Computed values

Q: What does r2SCAN+rVV10 give for trigonal SnMo3SiN5 [P-3]?
A: The ρ is 6.39 g/cm³, the ΔE vs. competing phases is 98 meV atom⁻¹, the cohesive energy per atom is 5.70 eV/atom and the total density of states (TDOS) at E_F is 0.08 per eV per atom.

Task: estimate the r2SCAN result for Sr2Ge [Fm-3m].
Answer: ρ 3.68 g/cm³, ΔE vs. competing phases 7 meV atom⁻¹ and cohesive energy per atom 3.13 eV/atom

Task: estimate the r2SCAN result for trigonal Y2Mg2O5 [P-3m1].
Answer: ρ 4.51 g/cm³, ΔE vs. competing phases 73 meV atom⁻¹ and cohesive energy per atom 6.27 eV/atom

Q: What does r2SCAN give for orthorhombic CaZnSn2 [Cmcm]?
A: The ρ is 5.77 g/cm³, the ΔE vs. competing phases is 160 meV atom⁻¹, the cohesive energy per atom is 2.80 eV/atom and the total density of states (TDOS) at E_F is 0.49 per eV per atom.

Q: What does r2SCAN+rVV10 give for defect chalcopyrite ZnGa2Te4 [I-4]?
A: The ρ is 5.64 g/cm³, the ΔE vs. competing phases is -17 meV atom⁻¹ and the cohesive energy per atom is 2.98 eV/atom.
As measured, it has a density of 5.67 g/cm³ (defect chalcopyrite, structure assignment uncertain).

Q: What does r2SCAN give for monoclinic MgAlGeN3 [P2_1]?
A: The ρ is 4.08 g/cm³ and the ΔE vs. competing phases is 17 meV atom⁻¹.

Task: estimate the r2SCAN result for rhombohedral CoCO3 [R-3c].
Answer: ρ 4.27 g/cm³, ΔE vs. competing phases -64 meV atom⁻¹ and cohesive energy per atom 5.56 eV/atom
When it is measured, the density is 4.1 g/cm³ (spherocobaltite).

Task: estimate the r2SCAN+rVV10 result for trigonal MgAuInS2 [P3].
Answer: ρ 6.60 g/cm³, ΔE vs. competing phases 90 meV atom⁻¹, cohesive energy per atom 3.78 eV/atom and total density of states (TDOS) at E_F 0.09 per eV per atom

Task: estimate the r2SCAN+rVV10 result for monoclinic Sc2Te2S [C2/c].
Answer: ρ 4.71 g/cm³, ΔE vs. competing phases 18 meV atom⁻¹ and cohesive energy per atom 4.98 eV/atom

Task: estimate the r2SCAN result for rhombohedral In4Hf3O12 [R3].
Answer: ρ 8.51 g/cm³, ΔE vs. competing phases 44 meV atom⁻¹ and cohesive energy per atom 6.03 eV/atom

Task: estimate the r2SCAN+rVV10 result for CdAl3Sb5 [P-4].
Answer: ρ 4.64 g/cm³, ΔE vs. competing phases 48 meV atom⁻¹ and cohesive energy per atom 3.08 eV/atom

Task: estimate the r2SCAN+rVV10 result for rhombohedral NiSi2Sb [R-3m].
Answer: ρ 5.43 g/cm³, ΔE vs. competing phases 59 meV atom⁻¹, cohesive energy per atom 4.55 eV/atom and total density of states (TDOS) at E_F 0.20 per eV per atom